AlPSi (P3m1)
functional: r²SCAN
hole eff. mass (directional harmonic avg.): 0.297 mₑ

Pb3SnS2Te2 (Cm)
functional: r²SCAN
remark: doubtful
hole eff. mass (directional harmonic avg.): 0.206 mₑ